DFT results

CaAs<sub>2</sub>O<sub>6</sub> in P-31m | r2SCAN+rVV10 | lowest optical vibration at Γ 200 cm⁻¹ | highest vibration at Γ, with the longitudinal shift 791 cm⁻¹
Li<sub>2</sub>Si<sub>6</sub>O<sub>13</sub> in Ccc2 | r2SCAN+rVV10 | lowest optical vibration at Γ 46 cm⁻¹ | highest vibration at Γ, with the longitudinal shift 1286 cm⁻¹
BaLaAgCl6 in P3, #143 | r2SCAN+rVV10 | lowest optical vibration at Γ 22 cm⁻¹ | highest vibration at Γ, with the longitudinal shift 236 cm⁻¹ | mean frequency of the polar vibrations 46 cm⁻¹
NaScSe<sub>2</sub> (sodium scandium selenide) in R-3m | r2SCAN+rVV10 | lowest optical vibration at Γ 133 cm⁻¹ | highest vibration at Γ, with the longitudinal shift 307 cm⁻¹
KIr<sub>2</sub>As<sub>2</sub> (potassium iridium arsenide) in I4/mmm | r2SCAN | lowest optical vibration at Γ 98 cm⁻¹ | highest vibration at Γ, without the longitudinal shift 261 cm⁻¹
Tl2HgSnTe4 in I-42m, #121 | r2SCAN+rVV10 | lowest optical vibration at Γ 24 cm⁻¹ | highest vibration at Γ, with the longitudinal shift 192 cm⁻¹
Tl<sub>2</sub>CuNbTe<sub>4</sub> (thallium copper niobium telluride) in C2 | r2SCAN+rVV10 | lowest optical vibration at Γ 27 cm⁻¹ | highest vibration at Γ, with the longitudinal shift 270 cm⁻¹
KAg<sub>2</sub>P (potassium silver phosphide) in Fddd | r2SCAN+rVV10 | lowest optical vibration at Γ 36 cm⁻¹ | highest vibration at Γ, with the longitudinal shift 436 cm⁻¹